Calculated properties

With rVV10, we obtain for a 2D form of Ga2RaBr6 (space group #146) (2 layers) (remark: doubtful) an electron affinity of 4.0 eV. With optPBE-vdW, we obtain for a 2D form of ScBr2I (space group #12) (1 layer) an electron affinity of 4.3 eV. Calculations on the (11-20) face of ordered CaAuAs0.5Sb0.5 (space group #156) (4.5 Å film) with DFT-HSE06 yield an electron affinity of 2.9 eV. Calculations on the (010) surface of Ga3AlN2As2 (space group Cm) (5.3 Å film) with DFT-r2SCAN yield an electron affinity of 4.2 eV. With HSEsol, we obtain for a 2D form of PbCa2Br6 an electron affinity of 3.3 eV. With DFT-HSE06, we obtain for the (010) surface of Ca2ZrO4 (space group Pbam) (14.7 Å film) an electron affinity of 1.1 eV. Calculations on the (100) surface of Cs2SbOF5 (space group I4mm) (9.5 Å film) with HISS yield an electron affinity of 1.9 eV. With WC, we obtain for the (100) surface of SrNi2ZnF8 (space group Cmmm) (10.2 Å film) an electron affinity of 6.4 eV. Calculations on the (11-20) face of VBaAsO6 (space group #149) (7.5 Å film) with SCAN yield an electron affinity of 5.3 eV. Calculations on the (101) surface of MnFe2F8 (space group I-42m) (8.7 Å film) with DFT-HSE06 (remark: not the ground state) yield an electron affinity of 6.4 eV. With DFT-PBEsol, we obtain for the (110) face of Ga2Si2O7 (space group #12) (14.5 Å film) an electron affinity of 4.9 eV. Calculations on a 2D form of SnCu2Br6 (space group #148) (3 layers) with r2SCAN+D3(BJ) yield an electron affinity of 5.5 eV. With DFT-r2SCAN, we obtain for the (110) face of SrHN (space group #107) (10.6 Å film) an electron affinity of 1.0 eV. With DFT-PBEsol, we obtain for the (110) face of CdPo (space group #216) (7.1 Å film) an electron affinity of 3.9 eV. Calculations on the (100) face of SrTe2 (space group #140) (10.4 Å film) with DFT-r2SCAN yield an electron affinity of 3.7 eV. With DFT-HSE06, we obtain for the (11-20) face of ordered Mg0.4Zn0.6S0.2Te0.8 (space group #160) (4.3 Å film) an electron affinity of 2.7 eV. Calculations on the (010) face of Mg3S2Se (space group #71) (13.2 Å film) with DFT (LDA) yield an electron affinity of 3.3 eV. Calculations on a neutral vacant Al site (VAl) in a sheet of AlGaSe3 (60-atom cell) with HISS (remark: doubtful) yield an electron affinity of 5.8 eV. With HISS, we obtain for a neutral vacant Cl site (VCl) (2-fold site) in a sheet of ZnLiCl3 (40-atom cell) (remark: doubtful) an electron affinity of 4.6 eV. Calculations on a 2D form of ordered In0.75Ga0.25Te0.25Se0.75 (space group #6) (2 layers) with rev-vdW-DF2 (remark: doubtful) yield an electron affinity of 4.5 eV. Calculations on the (010) face of VRbCl6 (space group #12) (6.9 Å film) with DFT-HSE06 yield an electron affinity of 5.9 eV. With DFT-PBEsol, we obtain for the (0001) face of CoSr3C3N3 (space group #176) (5.3 Å film) an electron affinity of 1.9 eV. Calculations on S substituting for Se (3-fold site) in a sheet of As2Se3 (1 in 27) with HISS (remark: doubtful) yield an electron affinity of 4.5 eV. With TM, we obtain for a 2D form of HfLi2Br6 (space group #162) (2 layers) an electron affinity of 3.9 eV.